DFT results

zinc-blende SiC, Cu_C center, charge state +2, 1 unpaired electron, free-carrier scattering neglected, defect concentration 1 × 10²⁰ cm⁻³, T = 300 K, RTA
functional: PBEsol (partly with r²SCAN force constants) + T-matrix and Boltzmann transport
remark: the same calculation in r2SCAN missed its lab check on dopants that give free carriers; the defect's scattering is probably a little low; leaves out scattering by the defect's spin or reorientation; may not be converged in the phonon mesh; rough, as its electronic state depends on the k-points; sensitive to a small gap between the defect's levels
phonon frequency (below which 50% of the heat is carried): 3.6 THz
phonon mean free path (below which 50% of the heat is carried): 250 nm